Computed values

- vacancy on the Ga site near the interface of SiO2 on both polar surfaces of GaN, interface 1: Ga-polar GaN(0001) against SiO2, site 3.3 Å into GaN with 4 N neighbours: TASK (remark: one site in one model; one charge is only metastable; the defect moves or rebonds away from this site; not converged with the cell's size; the same calculation in HSE06 missed its lab check) transition level above valence band of GaN (+4/+3) -0.76 eV
- AlN(10-10), with one NH2 on each top Al and one H on each top N, band of the bend of NH bonded to Al and Hf (mixed with the Hf-N stretch of NH bonded to Al and Hf; the higher in wavenumber of 2 such; one mode per cell) at the reacting site after the step N-H* + HfCl4 → N-HfCl3* + HCl, 0.9 nm² cell: GGA-PBEsol (remark: the product may have lower forms) harmonic wavenumber 971 cm-1
- hexagonal GaN, ruthenium interstitial defect (Ru_i), charge +1, spin 1/2, about Cs symmetry, nucleus: Ga with 4 N at 1.93 to 1.95 Å, 3.93 Å from the atom with the most spin: PBEsol on HSE06 geometries (remark: this charge is never the stable one) quadrupole coupling eQVzz/h of ⁶⁹Ga -5.63 MHz, net spin on the atom (in its Voronoi cell) 0.013 electrons
- the gas-phase protolysis WO(OH)2F2 + H2O → WO(OH)3F + HF: PBE0-D3(BJ)//ωB97X-D3(BJ) (remark: the same calculation in ωB97M-V missed its lab check on transition metals' reaction enthalpies) reaction enthalpy at 298 K 26.6 kJ/mol